Formula  Space group  Theory  E_form [eV per atom]
Ba2ThS6  P42/nmc  DFT (PBE)  -1.68
Cu2ZnAl2Se5  #21  DFT (r2SCAN)  -0.76
CaY2O4  #63  DFT (r2SCAN)  -3.61
Cs5Ni4O9  #44  DFT (r2SCAN)  -1.25